DFT results

Nb(CO)3* on Si-terminated NbSi2(10-12) by rev-vdW-DF2 => d(Nb_ads–Si_surf), shortest 2.63 Å, d_min(Nb_ads-Nb_surf) 3.17 Å, maximum Nb–C bond distance in the adsorbate 2.12 Å, maximum C–O bond distance in the adsorbate 1.16 Å